DFT results

Task: estimate the PBEsol + SOC result for L12 CuAu3.
Answer: phonon cutoff energy 24 meV

Q: What does r2SCAN+U give for tetragonal CrZrSnO6 (space group #102)?
A: The F_vib(50 K) is 69 meV per atom, the F_vib(100 K) is 68 meV per atom, the F_vib(200 K) is 60 meV per atom, the F_vib(298 K) is 46 meV per atom, the F_vib(600 K) is -35 meV per atom and the F_vib(1000 K) is -196 meV per atom.

Q: What does r2SCAN give for G-La2Si2O7 (space group P21/c)?
A: The static εr is 13.

Q: What does r2SCAN give for orthorhombic PrZr2F11 (space group #72)?
A: The u_rms(Pr) along a at 298 K is 0.070 Å, the rms displacement of Pr along the b axis at 298 K is 0.069 Å, the r.m.s. amplitude of thermal vibration of Pr along the c-axis at T = 298 K is 0.067 Å, the u_rms(Zr) along a at 298 K is 0.057 Å, the rms displacement of Zr along the b axis at 298 K is 0.061 Å and the r.m.s. amplitude of thermal vibration of Zr along the c-axis at T = 298 K is 0.083 Å.